Computed values

Formula; Symmetry; Theory; Remark; Result
Li2TaNbS6; R3, #146; PET-OMat-S (machine-learned potential); doubtful: the cell is unstable against strain in DFT; "single-crystal elastic constant C11 72.76 GPa; single-crystal elastic constant C12 33.49 GPa; single-crystal elastic constant C13 28.43 GPa; single-crystal elastic constant C33 83.51 GPa; single-crystal elastic constant C44 -0.79 GPa"
indium metal; Pm-3m, #221; PET-OMAD-S (machine-learned potential); -; "single-crystal elastic constant C11 90.66 GPa; single-crystal elastic constant C12 18.74 GPa; single-crystal elastic constant C44 -10.13 GPa"
LiNbS3; R3c, #161; r²SCAN+D3(BJ)-ATM; doubtful: the cell is unstable against strain in DFT; "single-crystal elastic constant C11 88.88 GPa; single-crystal elastic constant C12 35.02 GPa; single-crystal elastic constant C13 34.08 GPa; single-crystal elastic constant C33 92.06 GPa; single-crystal elastic constant C44 0.89 GPa"
PbHgSeTe; R3m, #160; PET-MAD-S 1.6 (machine-learned potential); -; "single-crystal elastic constant C11 59.18 GPa; single-crystal elastic constant C12 43.32 GPa; single-crystal elastic constant C13 35.54 GPa; single-crystal elastic constant C33 67.53 GPa; single-crystal elastic constant C44 4.39 GPa"
La2YLuO6; P3m1; MACE-MPA-0 (machine-learned potential); -; "single-crystal elastic constant C11 176.7 GPa; single-crystal elastic constant C12 141.2 GPa; single-crystal elastic constant C13 79.43 GPa; single-crystal elastic constant C33 144.6 GPa; single-crystal elastic constant C44 55.44 GPa"
Fe3Co2Ni; P-3m1, #164; SevenNet-0 (machine-learned potential); -; "single-crystal elastic constant C11 163.3 GPa; single-crystal elastic constant C12 79.35 GPa; single-crystal elastic constant C13 50.09 GPa; single-crystal elastic constant C33 206.3 GPa; single-crystal elastic constant C44 18.61 GPa"
HfSnO4; P-4m2, #115; DFT (PBE); doubtful: the cell is unstable against strain in DFT; "single-crystal elastic constant C11 289.0 GPa; single-crystal elastic constant C12 232.9 GPa; single-crystal elastic constant C13 63.71 GPa; single-crystal elastic constant C33 221.5 GPa; single-crystal elastic constant C44 -179.7 GPa"
Cr2HfCN2; I4/mmm, #139; MACE-MPA-0 (machine-learned potential); not the ground state; "single-crystal elastic constant C11 315.4 GPa; single-crystal elastic constant C12 133.1 GPa; single-crystal elastic constant C13 109.8 GPa; single-crystal elastic constant C33 349.5 GPa; single-crystal elastic constant C44 -64.14 GPa"
Sn3TlN; Pm-3m, #221; DFT (PBE); doubtful: the cell is unstable against strain in DFT; "single-crystal elastic constant C11 38.39 GPa; single-crystal elastic constant C12 59.87 GPa; single-crystal elastic constant C44 1.86 GPa"
AuCu2; Fm-3m, #225; DFT (PBE); doubtful: the cell is unstable against strain in DFT; "single-crystal elastic constant C11 87.69 GPa; single-crystal elastic constant C12 97.52 GPa; single-crystal elastic constant C44 -15.66 GPa"
tungsten triselenide; P4/nmm, #129; PET-OMAD-S (machine-learned potential); doubtful: it relaxed to a cell whose proportions differ from the given one's by over 8%; "single-crystal elastic constant C11 68.70 GPa; single-crystal elastic constant C12 56.42 GPa; single-crystal elastic constant C13 11.53 GPa; single-crystal elastic constant C33 12.80 GPa; single-crystal elastic constant C44 -2.10 GPa"
NaLiO2; P63/mmc; DFT (PBEsol); doubtful: the cell is unstable against strain in DFT; "single-crystal elastic constant C11 25.39 GPa; single-crystal elastic constant C12 163.2 GPa; single-crystal elastic constant C13 12.72 GPa; single-crystal elastic constant C33 95.69 GPa; single-crystal elastic constant C44 14.52 GPa"